First-principles data

B2 MgY, (110) slab | r²SCAN | work function: 3.65 eV
ThRu2B2 in Fddd, (110) surface | r²SCAN | work function: 4.40 eV
ScMgIn in P3m1, (11-20) surface | r²SCAN | work function: 3.94 eV
AgAuZn2 in Fm-3m, (100) surface | r²SCAN | work function: 4.26 eV
hexagonal Ir3Ru3Th2B4 in P6/mmm, No. 191, (0001) slab | r²SCAN | work function: 4.25 eV
cubic TcNb in Pm-3m, No. 221, (110) slab | r²SCAN | work function: 4.55 eV
trigonal Al2ZnPd2 in P-3m1, No. 164, (0001) slab | r²SCAN | work function: 4.42 eV
ZrPdP in Pnma, (101) surface | r²SCAN | work function: 4.50 eV
tetragonal AlNbTi2 in I4/mmm, No. 139, (114) slab | r²SCAN | work function: 4.38 eV
cubic Os2Lu in Fd-3m, No. 227, (111) slab | r²SCAN | work function: 2.83 eV
MgCu2Si2 in I4/mmm, (101) surface | r²SCAN | work function: 3.65 eV
Hf2Ti3Ni2Os3 in Immm, (010) surface, no spin | r²SCAN | work function: 3.81 eV
orthorhombic BeMo in Cmcm, No. 63, (041) slab | r²SCAN | work function: 4.51 eV
hexagonal BeScB in P63/mmc, No. 194, (10-12) slab | r²SCAN | work function: 3.76 eV
omega-Ti, (20-21) slab | r²SCAN | work function: 3.26 eV; vs experiment: Ti (P63/mmc): work function = 4.1 eV (polycrystal, preferred literature value)
ScMgTl in Cmmm, (151) surface | r²SCAN | work function: 3.70 eV